Simulation summary

r2SCAN+D4 run on ScSbS3 [P21/m, monoclinic] finished: energy barrier for interlayer sliding = 1.13 meV/Å^2, energy barrier for interlayer sliding at the more resistant gap if two exist = 1.13 meV/Å^2
r2SCAN+rVV10 run on MnNbSe5 [P21/m, monoclinic] finished: energy barrier for interlayer sliding = 3.96 meV/Å^2, energy barrier for interlayer sliding at the more resistant gap if two exist = 3.96 meV/Å^2
r2SCAN+rVV10 run on Sr3Ir [P-31m] finished: energy barrier for interlayer sliding = 2.64 meV/Å^2, energy barrier for interlayer sliding at the more resistant gap if two exist = 2.64 meV/Å^2
r2SCAN+D4 run on HfSe2S [P21/m] finished: energy barrier for interlayer sliding = 2.17 meV/Å^2